DFT results

formula; space group; method; intensity reflection coefficient at 450 nm [%]; intensity reflection coefficient at 550 nm [%]; intensity reflection coefficient at 633 nm [%]; intensity reflection coefficient at 650 nm [%]
tetragonal CrPd2Ag; P4/mmm; DFT (r2SCAN); 51; 53; 61; 62
orthorhombic titanium digermanide; Cmcm; DFT (r2SCAN); 55; 53; 55; 55
monoclinic Ba3Ir2Si4; C2/m; DFT (r2SCAN); 35; 37; 39; 41
MnIrCuGa; F-43m; DFT (r2SCAN); 59; 60; 55; 54
MgTa2Co2; P4/mbm; DFT (r2SCAN); 53; 52; 54; 54
monoclinic SmCH; C2/m; DFT (r2SCAN); 44; 49; 49; 49
tetragonal ZrMnPt6; P4/mmm; DFT (r2SCAN); 62; 61; 58; 58
tetragonal Hf2PtAl2; P4/mbm; DFT (r2SCAN); 50; 49; 51; 51
orthorhombic Ca6Zn5Si; Cmmm; DFT (r2SCAN); 54; 55; 58; 60
monoclinic La2Mg3Ag2; C2/m; DFT (r2SCAN); 59; 64; 66; 66
tetragonal Pd9AuZn2; P4/mmm; DFT (r2SCAN); 61; 63; 66; 67
tetragonal Ba2Ag3Ga4Sn; P-4m2; DFT (r2SCAN); 53; 55; 57; 58
cubic ScCo4Ru; F-43m; DFT (r2SCAN); 59; 59; 62; 62
rhombohedral Sc4MgCu2Au; R-3m; DFT (r2SCAN); 41; 47; 48; 49
tetragonal La2RhPd3As4; P-4m2; DFT (r2SCAN); 46; 45; 43; 44
monoclinic La3Rh4In2; C2/m; DFT (r2SCAN); 51; 52; 52; 53
monoclinic PdGa2Sn; P21/m; DFT (r2SCAN); 72; 73; 73; 73
tetragonal Mg3Ag12In; P4/mmm; DFT (r2SCAN); 58; 74; 91; 92
tetragonal La2RuAu3Al4; P-4m2; DFT (r2SCAN); 52; 53; 53; 52
RhSnSb; P21/c; DFT (r2SCAN); 54; 50; 47; 46
monoclinic Y6PtS5; C2/m; DFT (r2SCAN); 26; 51; 58; 57
LaNi5Si2; Immm; DFT (r2SCAN); 48; 55; 61; 62
rhombohedral CaY2Zn9; R-3m; DFT (r2SCAN); 47; 47; 67; 68
orthorhombic TiTaN; Pnma; DFT (r2SCAN); 50; 53; 54; 54
Mg2AgGa2; C2/m; DFT (r2SCAN); 73; 68; 64; 64
rhombohedral Ca3Ta3WN8; R-3m; DFT (r2SCAN); 33; 27; 18; 15
Ni2MnGa; Fm-3m; DFT (r2SCAN); 39; 51; 43; 43
orthorhombic SrPd3Ge2; Imma; DFT (r2SCAN); 43; 51; 46; 45
tetragonal Ca2Rh3ZnGa4; P-4m2; DFT (r2SCAN); 54; 59; 66; 69
Nb2Pd8Ge; Immm; DFT (r2SCAN); 59; 58; 59; 58
tetragonal Nb5Au2; I4/mmm; DFT (r2SCAN); 54; 56; 58; 58
monoclinic CuAuZn4; C2/m; DFT (r2SCAN); 63; 78; 84; 85